With DD-PBE0 on HSE06 geometries, we obtain for Cr replacing Si (Cr(Si)) in 4H-SiC [#186] (4H polytype, charge -2, spin 2, on the quasi-cubic site of Si, about C3v symmetry, nucleus: Cr with 4 C at 2.05 to 2.07 Å, part of the defect and with the most spin) (remark: transition-metal guests' couplings missed their lab check; the orbital term is left out, and may be large) an isotropic ⁵³Cr hyperfine coupling constant of 14.3 MHz and an axial part (A∥ − A_iso)/2 of the ⁵³Cr hyperfine tensor of 4.86 MHz.